DFT results

We ran HSE06 on the V3Mg2O8(100) surface (C2/m) (slab thickness = 4.9 Å) and found that its maximum spin magnetic moment on a single atom is 0.839 μB. When an Ir_V center (site 1 of 2) in VInO4-I (substituted fraction x = 1/4) is calculated with HSE06 (remark: doubtful: the result may have an error that comes from the set-up or the analysis), the maximum spin magnetic moment on a single atom is 0.828 μB. We ran r2SCAN on a Re_Zn center in LN-type TiZnO3 (substituted fraction x = 1/8) (remark: doubtful: two programs disagree under PBEsol) and found that its maximum spin magnetic moment on a single atom is 1.172 μB. When a nanosheet of ReLi2Br6 (P-31m) (2 ML) is calculated with r2SCAN (remark: not the ground state), the maximum spin magnetic moment on a single atom is 2.205 μB. When an As_S center (next to 3 Ba, 1 Ca and 2 Sr) in ordered Ba0.5Sr0.25Ca0.25S (P2/m) (substituted fraction x = 1/16) is calculated with AM05 (remark: doubtful: differences from other cells or methods may come from unequal k-meshes, smearings or other settings), the maximum spin magnetic moment on a single atom is 0.312 μB. We ran r2SCAN on a Co_Mn center in AlAu5Mn (P4/mmm) (substituted fraction x = 1/4) and found that its maximum spin magnetic moment on a single atom is 4.521 μB. When the FeMgF4(001) surface (C2/c) (slab thickness = 3.6 Å) is calculated with PBEsol, the maximum spin magnetic moment on a single atom is 3.423 μB. When a (11-20) film of RbRuF6 (about 8 Å thick, with Cl for the outermost F) is calculated with r2SCAN, the maximum spin magnetic moment on a single atom is 1.745 μB. We ran r²SCAN+rVV10 on FrMnSb (P4/nmm) and found that its maximum spin magnetic moment on a single atom is 4.396 μB. When the orthorhombic InGdO3(100) surface (slab thickness = 8.8 Å) is calculated with v2-sregTM, the maximum spin magnetic moment on a single atom is 6.797 μB. We ran WC on RuLi3O4 (P2/c) and found that its maximum spin magnetic moment on a single atom is 1.636 μB. We ran LDA on AlFeLi2O4 (Pmn21) and found that its maximum spin magnetic moment on a single atom is 3.532 μB. We ran HISS on UAs (Fm-3m) (remark: doubtful: the cells may be in different spin or electronic states, so their differences needn't come from the stated change) and found that its maximum spin magnetic moment on a single atom is 2.515 μB. Measurements on UAs (Fm-3m) find an ordered moment of 1.9 μB (NaCl type, for U, type I phase, 63-127 K). We ran HISS on the PaCl4(110) surface (I41/amd) (slab thickness = 11.7 Å) and found that its maximum spin magnetic moment on a single atom is 0.916 μB. When AlCoIrTa (R3m) is calculated with PBEsol+SOC, the maximum spin magnetic moment on a single atom is 1.266 μB and the maximum absolute m_orb over all atomic sites is 0.061 μB. We ran r²SCAN+rVV10 on the (100) surface of CoAu8 (I4/mmm) (17.4 Å film) (remark: not the ground state) and found that its maximum spin magnetic moment on a single atom is 2.337 μB. When Sb substituting for Si in reidite (ZrSiO4) (I41/a) (1 in 8) is calculated with HSE06 (remark: doubtful), the maximum spin magnetic moment on a single atom is 0.186 μB. When Hf substituting for Y in Ba2YOsO6 (Fm-3m) (1 in 4) is calculated with revPBE0 (remark: not the ground state; doubtful: differences from other cells or methods may come from unequal k-meshes, smearings or other settings), the maximum spin magnetic moment on a single atom is 1.931 μB. When TlMo2O2Cl7 (Pmmn) is calculated with LDA, the maximum spin magnetic moment on a single atom is 0.749 μB. We ran MVS on a Ge_O center (site 3 of 3) in V2CaO6 (C2/m) (substituted fraction x = 1/18) (remark: doubtful: differences from other cells or methods may come from unequal k-meshes, smearings or other settings) and found that its maximum spin magnetic moment on a single atom is 0.993 μB. When the EuLi2GeS4(100) surface (I-42m) (slab thickness = 6.5 Å) is calculated with r2SCAN, the maximum spin magnetic moment on a single atom is 6.906 μB. When the Np2NSb(11-20) surface (R-3m) (slab thickness = 5.0 Å) is calculated with PBEsol (remark: doubtful: the result may have an error that comes from the set-up or the analysis), the maximum spin magnetic moment on a single atom is 3.105 μB. We ran r2SCAN on the (010) surface of Cs2K2OsO4 (C2/m) (12.8 Å film) and found that its maximum spin magnetic moment on a single atom is 0.943 μB. We ran HSE06 on a H_i[0] center in In2LaKCl6 (R3) (30 atoms/cell) (remark: doubtful) and found that its maximum spin magnetic moment on a single atom is 0.121 μB. We ran LDA on a Se_Ga center in wolframite-type TaGaO4 (substituted fraction x = 1/4) (remark: doubtful: differences from other cells or methods may come from unequal k-meshes, smearings or other settings) and found that its maximum spin magnetic moment on a single atom is 0.317 μB. When N substituting for S in Na3VO3S (R3c) (1 in 4) is calculated with PBEsol (remark: doubtful: two programs disagree under PBEsol), the maximum spin magnetic moment on a single atom is 0.480 μB. We ran r²SCAN+rVV10 on the (11-20) surface of MgSc2MnO6 (R-3) (5.3 Å film) and found that its maximum spin magnetic moment on a single atom is 2.502 μB. We ran HSE06 on PbCuF4 (C2/m) and found that its maximum spin magnetic moment on a single atom is 0.797 μB. We ran PBEsol+U on Tb2Ba3O5Cl2 (I4/mmm) and found that its maximum spin magnetic moment on a single atom is 5.883 μB. When NbGdO4 (C2/c) is calculated with PBEsol+U, the maximum spin magnetic moment on a single atom is 6.847 μB. When MnLa2MgO6 (R-3) is calculated with PBEsol, the maximum spin magnetic moment on a single atom is 2.464 μB. When CrInBF6 (P1) is calculated with optB88-vdW, the maximum spin magnetic moment on a single atom is 3.566 μB.